DFT results

Pt2Zn5Au [I4/mmm] by WC (remark: doubtful: it includes the strain energy of another functional's geometry) -> PtAu3–PtZn3 mixing energy (P4/mmm endmembers as reference) -150.7 meV per atom